HSE06 hybrid DFT predicts that an C atom in an interstitial position near the boundary between nitrided SiO2 and 4H-SiC polar faces (0.6 Å into the amorphous SiO2 from interface 2, the C face, (000-1), of 4H-SiC against nitrided SiO2, bonded to 1 N + 1 O + 1 Si at charge +2, bonded to 1 N + 1 O + 2 Si at charge -2) (remark: one site in one model; includes a wider rearrangement of the stack; this method missed its lab check) has a vertical level above valence band of 4H-SiC (charge 0 to -1) of 3.69 eV, a relaxation energy after the vertical transition (charge 0 to -1) of 0.72 eV, a vertical level above valence band of 4H-SiC (charge -1 to 0) of 2.04 eV, a relaxation energy after the vertical transition (charge -1 to 0) of 0.93 eV and a mass-weighted displacement ΔQ between the charge states (0/-1) of 1.4 amu^½ Å.